First-principles data

When the reaction O-MoCl4* + HCOOH → O-MoCl3(O2CH)* + HCl (co-reactant's ligand exchange; following O-H* + MoCl5 → O-MoCl4* + HCl; the grafted Mo is bonded to one O of the surface) on α-cristobalite SiO2(101) with 4.9 Q3 silanols (single Si-OH) per nm² (1.63 nm² slab cell) is calculated with HSE06-D3(BJ)//r²SCAN+rVV10 with a ωB97M-V cluster correction (remark: not checked against measurements), the adsorption energy before reaction (negative if bound) is -0.88 eV and the reaction energy (from the separated reactants to the adsorbed products, before desorption) is -0.13 eV.
We ran r2SCAN on vacancy-assisted W migration in Zr in P63/mmc (occupying the Zr lattice site, associated with a missing Zr atom) (remark: not checked against measurements) and found that its migration barrier (within the (001) plane) is 0.89 eV, its upper bound on the migration barrier (in all three dimensions) is 1.08 eV, its top of the highest hop in which the guest moves (above the lowest guest-vacancy pair) is 0.89 eV and its solute-vacancy binding energy (positive if they attract) is 0.20 eV.
We ran rev-vdW-DF2//r²SCAN+rVV10 on the reaction OH(surface) + 1/2 Cl2(g) → Cl(surface) + 1/2 O2(g) + 1/2 H2(g) on hydroxylated bixbyite Y2O3(111) [3.1 bridging OH nm⁻², 1.0 OH nm⁻² → Cl] (lateral cell area of 1.94 nm²) (remark: not checked against measurements) and found that its mean reaction energy (from zero up to this coverage) is 0.59 eV.
We ran r²SCAN+rVV10 on an O atom (in C3H5O2; bonded to C, and to Zr of the surface) of reacted EtCOOH (split into C3H5O2 (on Zr) and H (on O)) on hydroxyl-covered monoclinic ZrO2(-111) with a bridging OH density of 4.5 × 10¹⁴ cm⁻² (surface coverage 0.75 nm⁻²) (remark: other products may be lower) and found that its bond length O-C is 1.29 Å, its bond length O-Zr (to the surface) is 2.18 Å and its height above the adsorbate-free surface's top heavy atom is 0.9 Å.
When a Ge dangling bond (backed by two Ge and one O) near the interface of Al2O3 on Ge(001) (0.3 Å into the Ge from interface 2, the lower (001) face of Ge against Al2O3, total charge 0, reaction: Ge• + HF → Ge-F + H) is calculated with r²SCAN+rVV10 (remark: one path at one site in one model; the released atom ends up bonded, not free; not checked against measurements), the energy of the final state relative to the neutral dangling bond alone and HF in the gas is -0.42 eV and the reaction energy from separated reactants to separated products is 1.58 eV.
We ran r²SCAN on r²SCAN+rVV10 geometries on the reaction B-N + NH3 → B-NH2 + H-N of one molecule with one B-N bond in a-SiBCN containing 8 at.% H (Si28B24N54C8H10 cell) (average of 3 typical bonds) (remark: the same calculation in r2SCAN+rVV10 missed its lab check on reaction energies; the glass is a bond-switching model; this glass's gap and easiest reactions may be those of defects; at some sites the attacked bond doesn't fully break) and found that its reaction energy (from the free gas and the empty glass, negative if favourable) is 0.38 eV.
We ran PBEsol on the Al vacancy on Al-terminated L10 TiAl(111) (most stable termination, unreconstructed) (remark: not checked against measurements; a lower form of the defect may exist; this ideal face wouldn't be stable in equilibrium) and found that its effective formation energy (against the bulk, stoichiometric crystal at 300 °C) is -0.11 eV.
We ran r²SCAN+rVV10 on the reaction MoCp2H2 → C10H11Mo* + H* (by C-H scission; MoCp2H2 = bis(cyclopentadienyl)dihydridomolybdenum) on bare Co(0001) (0.84 nm² cell) and found that its C-H distance at the transition state (a bond that the reaction breaks) is 1.58 Å and its lower bound on the transition state's imaginary frequency is 888 cm-1.
We ran LAK on r²SCAN geometries on an O atom (bonded to 3 In and 1 Zn at 1.99 to 2.43 Å) in a-InGaZnO4 at a low density of 5.53 g/cm³ (defect-free quenched configuration #6) (remark: such values missed their lab check; a learned potential made the glass) and found that its quadrupole coupling C_Q of ¹⁷O is 1.93 MHz.
We ran r²SCAN on HSE06 geometries on C on Si's site next to interstitial Co in diamond cubic Si in Fd-3m (charge 0, spin 1/2, about C2v symmetry, nucleus: Co with 9 Si at 2.34 to 2.66 Å, part of the defect and with the most spin) (remark: transition-metal guests' couplings missed their lab check; the orbital term is left out, and may be large; in a test radical the isotropic part was over 25% off the all-electron value) and found that its isotropic ⁵⁹Co hyperfine coupling a is -175 MHz and its axial ⁵⁹Co hyperfine coupling b (A∥ = a + 2b) is -114 MHz.
When the reaction B-O + NH3 → B-NH2 + H-O of one molecule with one B-O bond in borosilicate glass with an atomic ratio B:Si = 4:15 (modeled as Si30B8O72) (bond with min. ETS among those tested) is calculated with r²SCAN+rVV10 (remark: barely checked against measurements; the glass is a bond-switching model; probably about 0.2 eV too low, to judge by coupled cluster on molecules), the activation barrier (from the molecule's lowest state beside the bond) is 1.35 eV.
When heavily germanium-doped silicon (Fd-3m, 3.12% of sites substituted, 1.5×10²¹ cm⁻³) (neutral dopants in a periodic supercell, undoped r2SCAN lattice parameters, without SOC) is calculated with r2SCAN (remark: the same calculation in HSE06 missed its lab check), the theoretical change in the band gap on doping (between the host-like band edges) is -0.010 eV.
We ran one-shot HSE06 on r²SCAN+rVV10 orbitals and geometries on a freestanding (100)-oriented tetragonal HfO2 (P42/nmc) thin film with a thickness of 8 cation layers (Miller indices referred to a 3.6 × 3.6 × 5.2 Å cell, NH substituted for O, 3 per 37 Å² surface cell on each side) (remark: this method missed its lab check; it may have no barrier to the lower form; sensitive to the arrangement of H; only metastable; the k-mesh can miss a band edge) and found that its ionisation energy (from the bulk band edge, mean of both faces) is 6.15 eV.
We ran HSE06 on r²SCAN geometries on an O atom (bonded to 2 In and 1 Ga; 2.58 Å from the defect) at interstitial H (charge -1; as H on metal; nearest metals Ga at 1.8 Å, In at 2.1 Å, Zn at 2.6 Å, Zn at 2.7 Å and In at 3.0 Å) in non-crystalline In–Ga–Zn oxide with [In]:[Ga]:[Zn] = 2:1:1 (remark: such values missed their lab check; a learned potential made the glass; usually not the lowest form at this charge) and found that its quadrupole coupling C_Q of ¹⁷O is 4.53 MHz.
We ran r²SCAN on HSE06 geometries on an Al substitutional on Ti (Al_Ti) in rutile TiO2 in P42/mnm (charge 0, spin 1/2, about C1 symmetry, nucleus: O with 3 Ti at 1.95 to 1.96 Å, 2.73 Å from the atom with the most spin, mean of 2 alike) and found that its quadrupole coupling eQVzz/h of ¹⁷O is 1.43 MHz and its net spin on the atom (in its Voronoi cell) is 0.026 electrons.
When the reaction Al(CH3CH(CH2)CH3)3F* + RuF4* → Al(CH3CH(CH2)CH3)2F* + Ru(CH3CH(CH2)CH3)F4* on Al-terminated RuAl(100) is calculated with harmonic transition-state theory on RPBE//rev-vdW-DF2 (remark: the barrier may be too low, as DFT didn't follow the whole path), the log10 of the forward rate constant in s⁻¹ (200 °C, per site at unit coverages) is -1.2, the log10 of the forward rate constant in s⁻¹ (300 °C, per site at unit coverages) is 1.1, the log10 of the forward rate constant in s⁻¹ (400 °C, per site at unit coverages) is 2.8 and the log10 of the backward rate constant in s⁻¹ (300 °C, per site at unit coverages) is 1.3.
When aqueous complex formation ([Zn(H2O)6]^2+ + CN^- = [Zn(CN)(H2O)5]^+ + H2O) (ligand, in any protonation state: cyanide) is calculated with ωB97M-V/SMD//B3LYP-D4 with 12 explicit outer waters plus a DLPNO-CCSD(T) correction found without them (remark: the same calculation in ωB97M-V/SMD missed its lab check; the method's mean absolute error on like measurements is 2.3 log units), the log10 of the binding constant at 25 °C is 7.8.
When one Pt atom on a free-standing pristine HfSe2 monolayer with the octahedral 1T structure (where the atom settles on the sheet) is calculated with r²SCAN+rVV10, the Bader charge of Pt is -0.54 e, the Hirshfeld moment of Pt is 0.00 μB, the net spin moment is 0 μB, the shortest Pt-Se distance is 2.37 Å and the shortest Pt-Hf distance is 2.54 Å.
We ran ωB97X-D3(BJ) on the post-reaction complex for the gas-phase ligand metathesis Hf(CH3O)4 + AlH3 → HfH(CH3O)3 + AlH2(CH3O) (spin singlet) and found that its Al-O distance (bond that the reaction forms) is 1.82 Å and its Al-O Mayer bond order (bond that the reaction forms) is 0.67.
We ran ωB97M-V/C-PCM//B3LYP-D4 on Y-O bond breaking by HCl(aq) in Y2O3 modeled as an Y(OH)F(H2O)-OY(OH)2(H2O) cluster (3 more waters included explicitly, 1 mol dm⁻³ etchant with its components already associated, metal first takes up the new ligand) (remark: this method missed its lab check; the change with temperature is unreliable; the metal has fewer neighbors than in many solids, so may react far more easily than its film; the metal may hold too few waters; ωB97M-V's barriers on metals are below measured ones; forms with a further bridge, which can be much lower, were left out) and found that its log10 of the Eyring rate per bond in s⁻¹ (80 °C, 1 mol/L of preassociated etchant) is 1.7.
When a single W adatom on a WSe2 monolayer is calculated with HSE06//r²SCAN+rVV10 (remark: the same calculation in r2SCAN+rVV10 missed its lab check on barriers; the adatom is metastable, as it's lower once it enters or rearranges the surface), the hopping diffusion barrier in the easiest direction is 0.126 eV.
When the dipolar dissociation (DD) channel e⁻ + ZnF(OH) → F⁻ + [Zn(OH)]⁺ + e⁻ (gas phase) is calculated with B2GP-PLYP-D3(BJ)//ωB97X-D3(BJ) (remark: not checked against measurements), the thermochemical threshold energy at 0 K is 10.52 eV.
When the NO/Rh(111) adsorption system is calculated with optB88-vdW//rev-vdW-DF2 (remark: the same calculation in rev-vdW-DF2 missed its lab check on binding energies), the harmonic free energy of adsorption at 10 Pa (200 °C) is -1.36 eV, the harmonic free energy of adsorption at 10 Pa (300 °C) is -1.10 eV and the harmonic free energy of adsorption at 10 Pa (400 °C) is -0.86 eV.
We ran ωB97X-D3(BJ) on gaseous Ni(CO)2(CNMe)⁻ (doublet, anion of: dicarbonyl(methyl isocyanide)nickel) and found that its shortest Ni-C distance (center to ligand) is 1.760 Å, its longest Ni-C distance (center to ligand) is 1.812 Å, its smallest C-Ni-C angle is 120 degrees and its largest C-Ni-C angle is 121 degrees.